Computed values

monoclinic HfO2(-111) hydroxylated to 2.3 bridged and 2.3 terminal OH groups/nm², Hf atom (in C2H6HfO2; bonded to 2 O, and to 3 O of the surface) of the adsorbed product of the step O-H* + O-Hf(OMe)3* → (O)2Hf(OMe)2* + MeOH (earlier: Hf(OMe)4 monomer binds at O-H and loses OMe as MeOH), coverage = 0.76/nm2
functional: r2SCAN ΔSCF on r2SCAN+rVV10 geometries
remark: not checked against measurements; the product may have lower forms; less sure for a transition metal in a compound
core-level Hf 4f7/2 binding-energy shift (relative to Hf bonded to 4 O in gaseous Hf(OMe)4): -0.44 eV
initial-state part of the Hf 4f7/2 shift (relative to Hf bonded to 4 O in gaseous Hf(OMe)4): 0.83 eV
final-state (screening) part of the Hf 4f7/2 shift (relative to Hf bonded to 4 O in gaseous Hf(OMe)4): -1.27 eV